Computed values

RPBE//rev-vdW-DF2 predicts that the reaction Ru(dmbd)(CO)3* → Ru(CO)3* + dmbd* on Ru(10-15) (dmbd: 2,3-dimethylbutadiene) (remark: this method puts whole depositions too far uphill) has a ΔE_rxn (species adsorbed separately) of -1.89 eV.
optB88-vdW//rev-vdW-DF2 gives CH₃NH₂ on Co/Si-terminated CoSi(100) (remark: the same calculation in rev-vdW-DF2 missed its lab check on binding energies) a harmonic Gibbs free energy of adsorption at 10 Pa and 200 °C of -0.16 eV, a harmonic Gibbs free energy of adsorption at 10 Pa and 300 °C of 0.08 eV and a harmonic Gibbs free energy of adsorption at 10 Pa and 400 °C of 0.33 eV.
RPBE ΔSCF on r2SCAN+rVV10 geometries gives a Ga atom (bonded to 3 C, and to O of the surface) of intact adsorbed GaMe3 on TiN(111) with a complete O monolayer at the would-be N positions and 1/3 ML of H bound to O (1.08 nm⁻² coverage) (remark: its lab check passed, but had no case like this; an idealized termination; its calibration, in a metal, may not carry over; the hole is probably overscreened in this small cell) a binding energy of the Ga 2p3/2 photoemission line (zero at the Fermi level, calibrated using one measured line) of 1116.69 eV.
transition-state theory on optB88-vdW//r2SCAN+rVV10 gives the reaction O-[C3H9Si]* + HfCpCl3 → O-Hf(C5H5)Cl2* + [C3H9Si]Cl (HfCpCl3 = trichloro(cyclopentadienyl)hafnium) at a full inhibitor layer of (dimethylamino)trimethylsilane (bound by SiMe3(NMe2) + H* → SiC3H9* + C2H7N; 2.8 per nm²), less one molecule per cell, on amorphous SiO₂ film surface with an areal OH density of 4.1/nm² (surface cell area 1.45 nm², p = 10 Pa) (remark: not checked against measurements; one patch of a glass that a learned potential made; the slab has a lower form; with estimated vibrations) a lg(r_net / s⁻¹) per site, competing pathways excluded, T = 150 °C of -14.4, a lg(r_net / s⁻¹) per site, competing pathways excluded, T = 250 °C of -12.1 and a lg(r_net / s⁻¹) per site, competing pathways excluded, T = 350 °C of -10.4.
CCSD(T)//ωB97X-D3(BJ) predicts that gas-phase dissociative attachment (e + SnCl₂(NH₂) → NH₂ + SnCl₂⁻) (remark: not checked against measurements) has a reaction threshold energy from thermochemistry at 0 K of -0.34 eV.
ωB97M-V//ωB97X-D3(BJ) predicts that the unimolecular decomposition of NH₂Cl(g) to NHCl(g) and H(g) (remark: not checked against measurements) has a BDE at 0 K of 3.88 eV.
PBEsol at r2SCAN's lattice predicts that a pair made of interstitial H and a substitutional Be impurity at the Ga site in beta-Ga₂O₃ (#12) (charge 0, at a 4-fold site of Ga, Cs symmetry, local vibrational mode: the highest of 3, mainly a stretch of O-H) has a harmonic vibrational wavenumber of 3494 cm-1.
r2SCAN meta-GGA predicts that F on O's site next to Si on Hf's site in monoclinic HfO2 (P21/c) (charge -1, on the O site with 4 Hf at 2.14 to 2.25 Å, atom: F with 3 Hf at 2.17 to 2.27 Å, 3 O at 2.41 to 2.56 Å and 1 Si at 2.69 Å, part of the defect) has a F Bader charge q (ground state) of -0.80 e.
RPBE-D3//r2SCAN+rVV10 gives atomic Cl adsorbed on amorphous Si3N4 with 4.3 NH2 and 4.3 NH per nm² (adsorbate density 0.86 nm^-2) (remark: not checked against measurements; one small patch, and a learned potential made the glass; the surface is metastable, as it has a lower form; a bond of the surface opens) an adsorption energy E_ads (negative = exothermic) of -2.31 eV and an adsorption energy using one-half the total energy of free Cl₂ as the zero of -1.02 eV.
r2SCAN+rVV10 predicts that polar orthorhombic HfO₂ with Ce substituting for 3.12% of the cations (zero stress, single Hf₃₁CeO₆₄ SQS, single domain, axis 1 ∥ long axis, axis 3 ∥ P (fluorite reference)) (remark: not checked against measurements) has a stiffness tensor element c11 of 404 GPa, a stiffness tensor element c22 of 414 GPa, a stiffness tensor element c33 of 401 GPa, a stiffness tensor element c23 of 136 GPa, a stiffness tensor element c13 of 120 GPa and a stiffness tensor element c12 of 158 GPa.
r2SCAN+rVV10 gives perovskite-structured CaTiO₃ ((001) film clamped to the lattice of SrMoO3, space group Pmn21) (remark: not checked against measurements) an effective coordination number of Ti of 4.9, a maximum displacement d_max of Ti from its ideal site of 0.22 Å and a maximum displacement d_max of O from its ideal site of 0.47 Å.
HSE06 + a hydrogenic model with r2SCAN's band mass predicts that a substitutional Li impurity at the Ge site in orthorhombic GeSe (remark: not checked against measurements) has a (0/-) CTL above the VBM of 0.04 eV and a (0/-) CTL below the CBM of 1.31 eV.
r2SCAN+rVV10 gives an N atom (bonded to 2 O) of intact adsorbed NO2 on bare Cu(111) surface (1.14 nm⁻² coverage) a r(N-O) of 1.25 Å and a height h above the top non-H atom of the adsorbate-free slab of 2.7 Å.
PBEsol + transition-state theory with r2SCAN vibrations predicts that orthorhombic Ru₂Si (#62) (Si-rich by 0.2 at.%) (remark: the same calculation in r2SCAN missed its lab check on diffusion in compounds; a lower path may exist) has an Arrhenius activation energy of the a-axis net-transport diffusion coefficient (not the tracer one) of Si at 300 °C of 2.69 eV, a log10 of the mass-transport (non-tracer) diffusion coefficient of Si along the a axis in cm²/s at 100 °C of -41.2, a log10 of the mass-transport (non-tracer) diffusion coefficient of Si along the a axis in cm²/s at 300 °C of -28.5 and a log10 of the mass-transport (non-tracer) diffusion coefficient of Si along the a axis in cm²/s at 400 °C of -25.0.
transition-state theory on r2SCAN+rVV10 predicts that the reaction B-O + HF → B-F + H-O of one molecule with one B-O bond in borophosphosilicate glass (Si₂₈B₆P₄O₇₅, B:P:Si = 3:2:14) (attack on B in one BO3 unit, breaking a representative 1.35 Å bond to the O that bridges 1 B and 1 Si at 142°) (remark: not checked against measurements; the glass is a bond-switching model; the highest of 2 saddles; no tunnelling or back reaction) has a pre-exponential factor including the ZPE term at 900 °C (log10 of the value in s⁻¹) of 12.1.
PBE0-D3(BJ) on r2SCAN+rVV10 geometries predicts that one H2O molecule in amorphous silicon oxycarbide with 9% C and no H (modelled as Si42C10O64) (remark: not checked against measurements; the glass is a bond-switching model; for the intact gas, which may also react with the glass; in some cells the gas only turns or shifts at the saddle, or the top is approximate, as no saddle converged) has a 5-cell median of the bottleneck energy on the easiest permeation path through the glass, relative to the permeant in vacuum of 0.02 eV and a diffusion energy barrier ΔE_diff (top of the easiest pathway through the glass, with the lowest-energy site as zero), median value for 5 cells of 0.77 eV.
transition-state theory on optB88-vdW//r2SCAN+rVV10 predicts that HfCl4 adsorbed on a full inhibitor layer of butylphosphonic acid (bound by BuPO3H2 + OH* → PC4H10O3* + H2O; 5.4 per nm²), less one molecule per cell, on amorphous Al₂O₃ film surface with an areal OH density of 7.2/nm² (surface cell area 1.11 nm², p = 10 Pa) (remark: not checked against measurements; it binds more strongly between the inhibitors; one patch of a glass that a learned potential made; rates may be too high at low temperature; the reference layer relaxed to a lower form; the slab has a lower form; with estimated vibrations) has a lg θeq for molecular adsorption at 250 °C, with no reactions considered of -4.5.
ωB97M-V without VV10//ωB97X-D3(BJ) gives gaseous WF5(OtBu) (name: (tert-butoxo)pentafluorotungsten) (remark: not checked against measurements) an isotropic static electronic polarizability of 15.2 Å3.
r2SCAN+rVV10 on rescaled rev-vdW-DF2 geometries gives Cl in place of one W atom 4.4 Å below the W(110) surface (remark: the same calculation in rev-vdW-DF2 missed its lab check on pure metals) an energy to replace one tungsten atom with chlorine, referred to gaseous HCl less half a molecule of H₂ and to solid tungsten of 5.38 eV.
r2SCAN on r2SCAN+rVV10 geometries predicts that La dopant on the Al sublattice at the (112̄0)-plane 180° domain wall in wurtzite AlN ((11-20) armchair IDB, defect in the 0 charge state, 107 Å² of wall per defect, wall constrained to stay flat while moving) (remark: not checked against measurements) has an Ea for the wall step through the defect, easier direction of 1.868 eV, a ΔE‡ of the domain-wall step through the defect, harder direction of 1.868 eV, an Ea for domain-wall motion past the defect (overall, easy direction) of 2.267 eV, an overall DW propagation barrier across the defect site (harder direction) of 2.267 eV and a domain-wall propagation barrier in the absence of the defect, at equal wall area of 2.048 eV.
r2SCAN+rVV10//rev-vdW-DF2 predicts that an adlayer of CH3 on Mo/N-terminated β-Mo2N(001) (1.08 nm² cell) (remark: not checked against measurements; the surface itself rearranges; at best metastable in rev-vdW-DF2; lies above a mixture of thinner and denser layers in rev-vdW-DF2) has a coverage-averaged adsorption energy at 12.0/nm², per adsorbate, negative when stable of -1.23 eV.
HSE06 hybrid DFT gives an a-Al₂O₃/a-In₃GaZn₂O₈ heterojunction (at interface 1) (remark: one small model of the interface; this method missed its lab check) a VBM of a-In₃GaZn₂O₈ referenced to the VBM of a-Al₂O₃ of -0.17 eV and a ΔEC = EC(a-Al₂O₃) − EC(a-In₃GaZn₂O₈) of 3.35 eV.
BEEF-vdW on rescaled rev-vdW-DF2 geometries predicts that substitutional Cl at the Si site 5.4 Å below the Sc-terminated ScSi(010) surface (axes c < a < b) (remark: the same calculation in rev-vdW-DF2 missed its lab check on pure metals; run without spin, though it may be magnetic) has an energy to replace one silicon atom with chlorine, referred to gaseous HCl less half a molecule of H₂ and to solid silicon of 1.18 eV.
DD-PBE0 gives the N_O defect in a-In-Ga-O (In/Ga = 1/5) (site: O, original bonds: O–Ga 1.84 Å, O–Ga 1.90 Å, O–Ga 1.98 Å) (remark: a learned potential made the glass; not checked against measurements, and a related check on crystals missed; one site in one model; includes a lasting rearrangement of the glass) a V_O filling energy per ½N₂ (charge 0 vacant, -1 occupied, εF at the CBM, negative if energy is released) of -0.98 eV and a V_O filling energy per ½N₂ (charge +2 vacant, -1 occupied, εF at the CBM, negative if energy is released) of -2.26 eV.
r2SCAN+rVV10 predicts that a free-standing (100) slab of polar orthorhombic (Pca21) Hf₀.₅Zr₀.₅O₂ with 6 cation layers (peroxide-forming O adatoms at a coverage of 2 per 26 Å² on each side, polar axis along [001], Hf and Zr on alternating planes) (remark: not checked against measurements) has a surface energy (mean of both faces, relative to the crystal and free O2 at 0 K) of 2.26 J m-2, a total energy referenced to the bulk monoclinic (P21/c) crystal and isolated O₂ molecules at T = 0 K of 637.2 meV per cation, a total energy of the corresponding bulk phase relative to the bulk m-phase (P21/c) of 38.7 meV per cation, a reaction energy per O added to the bare film as a peroxide from O₂ (negative if favourable) of 0.304 eV, a vacuum level offset ΔE_vac (positive polar face minus negative polar face) of -0.15 eV and a change in ionization potential relative to the bare film (from the bulk VBM, averaged over both surfaces) of 1.17 eV.
rev-vdW-DF2//r2SCAN+rVV10 predicts that the reaction Cl* + H* → HCl(g) (recombinative desorption) at two neighbouring rebonded atoms at a step's foot (Ge-Cl and Ge-H) on otherwise chlorine-terminated Si(001) 2x1 surface with rebonded SB-type steps (lateral cell area of 4.73 nm²) (remark: not checked against measurements; a state with two lone dangling bonds may have a lower, spin-polarized form) has a ΔE_rxn (separated products) of 2.14 eV, a ΔEr to the adsorbed product state, prior to desorption of 1.51 eV and an energy required to desorb the gaseous product of 0.63 eV.
HSE06 on r2SCAN+rVV10 geometries predicts that GaN:Zn,O (rock salt, Zn cation fraction 4.17%, O anion fraction 4.17%) (σ = 0, single SQS configuration, Ga₄₆Zn₂N₄₆O₂) (remark: not checked against measurements) has a ΔE_VBM with respect to the wurtzite phase (aligned at anion sites) of 0.16 eV and a conduction band edge position relative to the wurtzite conduction band edge, aligned at the anions of -1.00 eV.
HISS gives chlorine substituting for oxygen in amorphous indium gallium zinc oxide (In:Ga:Zn = 4:2:3) (averaged across sites, EF at the CBM, relative to half the Cl₂ and half the O₂ energies) (remark: a learned potential made the glass; not checked against measurements; some of its traps are shallow in r2SCAN, and may ionise in a larger cell) an E_form, charge state -1 of 3.47 eV.
r2SCAN-D4//ωB97X-D3(BJ) predicts that gaseous SiN (name: silicon mononitride) has an IE_ad of 10.22 eV.
RPBE//rev-vdW-DF2 gives Al(CH₃CH(CH₂)CH₃)(acac)* → Al(acac)* + CH₃CH(CH₂)CH₃* on the Al/Rh-terminated RhAl(110) surface (acac: acetylacetonate) an energy barrier for the surface reaction from the adsorbed initial state of 0.22 eV.
DFT (PBEsol) predicts that Sn ad-cluster of 5 atoms on Ti(0001) (lowest-energy flat-lying configuration) (remark: the program warned about an electronic state; the slab's magnetism may be an artefact) has a shortest Sn-Sn distance in the cluster of 2.96 Å, a nearest-neighbour distance to surface Ti of 2.65 Å, a μ_spin(cluster), Hirshfeld of 0.0 μB and an adhesion energy relative to the free cluster frozen in its supported geometry (positive = bound) of 13.77 eV.
ωB97M-V//ωB97X-D3(BJ) predicts that gaseous AlCl(AsH3) (name: (arsine)chloroaluminium) has a weight of Al-centered 3s orbitals in the vertical-ionization hole orbital of 56 %, a weight of Cl-centered 3p orbitals in the vertical-ionization hole orbital of 15 %, a weight of Al-centered 3p orbitals in the vertical-ionization hole orbital of 12 %, a weight of As-centered 4p orbitals in the vertical-ionization hole orbital of 8 % and an rms radius of the hole orbital for vertical ionization of 2.1 Å.